Q: What does DFT (r2SCAN) give for an isolated sheet of InBr₃ (C2/m, No. 12) (layer number N = 1)?
A: The IP is 7.7 eV.

Q: What does HISS+SOC give for the (110) surface of InGaNAs (Pmc21) (16.4 Å film)?
A: The IP is 5.7 eV.

Q: What does HSEsol give for a sheet of HfZr2S6 (P-31m) (3 layers)?
A: The IP is 7.0 eV.

Q: What does hybrid DFT (HSE06) give for ordered NaNbSe₁.₅S₀.₅(11-20) (P3m1, No. 156) (8.7 Å thick film)?
A: The IP is 4.7 eV.

Q: What does hybrid DFT (HSE06) give for the (11-20) surface of corundum-type Ti2O3 (R-3c) (10.1 Å film) (remark: doubtful: this k-mesh is coarse for a metal)?
A: The IP is 4.1 eV.

Task: estimate the hybrid DFT (HSE06) result for ordered K₀.₅Li₀.₅Br(010) (Cmcm, No. 63) (21.7 Å thick film).
Answer: IP 7.4 eV

Task: estimate the TPSS result for Bi₂CaO₆(11-20) (P-31m, No. 162) (11.1 Å thick film).
Answer: IP 7.1 eV

Task: estimate the DFT (PBEsol) result for the (101) surface of NaAlPo2 (I4/mcm) (8.0 Å film).
Answer: IP 4.8 eV

Q: What does hybrid DFT (HSE06) give for ordered ZnS₀.₂Se₀.₄Te₀.₄(010) (Cm, No. 8) (4.1 Å thick film)?
A: The IP is 6.3 eV.

Q: What does HISS give for BaTeS₃(001) (Pnma, No. 62) (5.5 Å thick film)?
A: The IP is 5.6 eV.

Q: What does DFT (PBEsol) give for the (11-20) surface of CdZn2Se3 (P3m1) (8.2 Å film)?
A: The IP is 5.7 eV.

Q: What does PBEsol+D3(BJ) give for an isolated sheet of ordered In₀.₂₅Ga₀.₇₅Se (P2/m, No. 10) (2 layers thick)?
A: The IP is 5.4 eV.

Task: estimate the HISS result for LaNaRb₂F₆(100) (I4/m, No. 87) (12.7 Å thick film).
Answer: IP 8.6 eV

Q: What does PBEsol+D3(BJ) give for Sr₂ZnPBi(010) (P2₁/m, No. 11) (8.9 Å thick film)?
A: The IP is 4.0 eV.

Q: What does SOGGA give for ordered Cd₀.₄Zn₀.₆Se(11-20) (R3m, No. 160) (6.1 Å thick film)?
A: The IP is 5.6 eV.

Q: What does rev-vdW-DF2+U+SOC give for VTa₂O₆(010) (C2/m, No. 12) (3.7 Å thick film)?
A: The IP is 4.9 eV.